With r²SCAN on HSE06 geometries, we obtain for La on Hf's site in monoclinic HfO2 (P21/c) (charge 0, spin 1/2, about C1 symmetry) a total net spin on hafnium atoms of -0.03 electrons, a total net spin on lanthanum atoms of 0.03 electrons and a total net spin on oxygen atoms of 1.00 electrons. Calculations on a vacancy of Hf next to a vacancy of O in HfZrO4 (Pc) (polar orthorhombic phase, Hf and Zr in alternate (001) planes, charge -1, spin 1/2, on the O site with 2 Hf and 1 Zr at a mean 2.11 Å, about C1 symmetry) with DD-PBE0 on HSE06 geometries (remark: this charge is never the stable one) yield a total net spin on hafnium atoms of -0.01 electrons, a total net spin on oxygen atoms of 1.03 electrons and a total net spin on zirconium atoms of -0.02 electrons.